Simulation summary

| crystal | symmetry | theory | mean Bi Bader volume [Å³] | mean Mg Bader volume [Å³] | mean Ni Bader volume [Å³] | mean O Bader volume [Å³] |
|---|---|---|---|---|---|---|
| Bi2MgNiO6 | P21/c | r2SCAN+U | 15.1 | 4.6 | 8.4 | 12.4 |